DFT results

monoclinic As3Cs6In in P2_1/m, #11, (010)-oriented surface, 12.9 Å thick film by HSE06@PBE => ionization energy 2.19 eV
galena (PbS) in Fm-3m, #225, (001)-oriented surface, 11.8 Å thick film by HSE06@PBE => ionization energy 4.85 eV; vs observed: PbS (Fm-3m): ionisation energy 5 eV (photoemission threshold)
tetragonal N2ScY in P4/nmm, #129, (100)-oriented surface, 10.1 Å thick film by r²SCAN => ionization energy 3.06 eV
epsilon-InSe, nanosheet, 3 monolayers by PBE+D3(BJ) => ionization energy 5.48 eV